Computed values

According to HSE06-D3(BJ)//r2SCAN+rVV10, the reaction [C4H11O2Si]* + Ru(tmm)(CO)3 → [C4H11O2Si]Ru(tmm)(CO)2* + CO (Ru(tmm)(CO)3 = tricarbonyl(trimethylenemethane)ruthenium) at a full inhibitor layer of butyltrihydroxysilane (bound by Si(nBu)(OH)3 + H* → SiC4H11O2* + H2O; 2.8 per nm²) on amorphous SiO2 with 4.1 OH per nm² (1.45 nm² cell) (remark: not checked against measurements; an unconfirmed saddle; one patch of a glass that a learned potential made; the slab has a lower form) has an energy of the transition state with respect to the separated reactants of 1.06 eV and a surface reaction barrier starting from the adsorbed state of 1.73 eV. At the rev-vdW-DF2//r2SCAN+rVV10 level, the reaction [CHO2]* + Hf(NMe2)4 → NMe2* + [CHO2]Hf(NMe2)3* (Hf(NMe2)4 = tetrakis(dimethylamido)hafnium) at a full inhibitor layer of HCOOH (bound by HCOOH → CHO2* + ½ H2; 7.4 per nm²) on clean (110) surface of tungsten (1.48 nm² cell) (remark: not checked against measurements; from a constrained structure, not a true saddle) shows an energy of the transition state with respect to the separated reactants of 4.30 eV and a surface reaction barrier starting from the adsorbed state of 5.28 eV. At the optB88-vdW//r2SCAN+rVV10 level, the reaction [C8H10N]* + Hf(NMe2)4 → NMe2* + [C8H10N]Hf(NMe2)3* (Hf(NMe2)4 = tetrakis(dimethylamido)hafnium) at a full inhibitor layer of N,N-dimethylaniline (bound by PhNMe2 → C8H10N* + ½ H2; 1.9 per nm²) on clean (0001) surface of ruthenium (1.57 nm² cell) (remark: not checked against measurements; a structure isn't fully relaxed; from a constrained structure, not a true saddle) shows an energy of the transition state with respect to the separated reactants of 3.44 eV and a surface reaction barrier starting from the adsorbed state of 4.50 eV. At the optB88-vdW//r2SCAN+rVV10 level, the reaction [C4H12NSi]* + Ru(tmm)(CO)3 → [C4H12NSi]Ru(tmm)(CO)2* + CO (Ru(tmm)(CO)3 = tricarbonyl(trimethylenemethane)ruthenium) at a full inhibitor layer of bis(dimethylamino)dimethylsilane (bound by SiMe2(NMe2)2 + H* → SiC4H12N* + C2H7N; 1.7 per nm²) on amorphous HfO2 with 6.7 OH/nm² (1.19 nm² cell) (remark: not checked against measurements; an unconfirmed saddle; one patch of a glass that a learned potential made) shows an energy of the transition state with respect to the separated reactants of 1.28 eV and a surface reaction barrier starting from the adsorbed state of 1.98 eV. At the r2SCAN+rVV10 level, the reaction O-[C4H12NSi]* + Mo(NtBu)2(NMe2)2 → O-Mo(NtBu)2(NMe2)* + [C4H12NSi]NMe2 (Mo(NtBu)2(NMe2)2 = bis(tert-butylimido)bis(dimethylamido)molybdenum) at a full inhibitor layer of bis(dimethylamino)dimethylsilane (bound by SiMe2(NMe2)2 + H* → SiC4H12N* + C2H7N; 1.8 per nm²), less one molecule per cell, on amorphous Al2O3 with 7.2 OH/nm² (1.11 nm² cell) (remark: not checked against measurements; an unconfirmed saddle; one patch of a glass that a learned potential made; other bonds change too; the slab has a lower form) shows an energy of the transition state with respect to the separated reactants of 0.35 eV. According to optB88-vdW//r2SCAN+rVV10, the reaction N-H* + HfCl4 → N-HfCl3* + HCl at a full inhibitor layer of trichloro(propyl)silane (bound by Si(nPr)Cl3 + H* → SiC3H7Cl2* + HCl; 2.6 per nm²) on amorphous Si3N4 with 4.3 NH2 and 4.3 NH per nm² (1.16 nm² cell) (remark: not checked against measurements; an unconfirmed saddle; its edge-sharing tetrahedra may be unusually reactive; one patch of a glass that a learned potential made; the slab has a lower form) has an energy of the transition state with respect to the separated reactants of 1.36 eV, a surface reaction barrier starting from the adsorbed state of 2.17 eV and a shift of the transition-state energy by the inhibitor, inhibited less uninhibited surface, each at its best site of 2.58 eV. According to optB88-vdW//r2SCAN+rVV10, the reaction Hf(NMe2)4 → C8H23HfN4* + H* (by C-H scission; Hf(NMe2)4 = tetrakis(dimethylamido)hafnium) at a full inhibitor layer of (dimethylamino)dimethyl(octyl)silane (bound by SiMe2(nOct)(NMe2) → SiC12H28N* + ½ H2; 1.3 per nm²) on clean (111) surface of copper (1.48 nm² cell) (remark: not checked against measurements; an unconfirmed saddle; the inhibitors move aside, over an unknown barrier) has an energy of the transition state with respect to the separated reactants of 0.28 eV and a surface reaction barrier starting from the adsorbed state of 1.28 eV.